Calculated properties

| crystal | symmetry | case | theory | average volume per atom [Å3/atom] |
|---|---|---|---|---|
| Zn5Se2Te3 | I-4m2 | +1.5% uniaxial strain along [001] | PET-OMat-S+D3(BJ) (machine-learned potential) | 26.0 |
| ZrTi$_2$VN$_4$ | P2/m | (010) biaxial strain, ε = +1% | PET-OMat-S (machine-learned potential) | 10.2 |
| BaSrHf2O6 | I-42m | - | GGA-PBE | 14.5 |
| Fe$_8$Zn$_3$CrO$_{16}$ | C222 | - | PBE+U | 11.2 |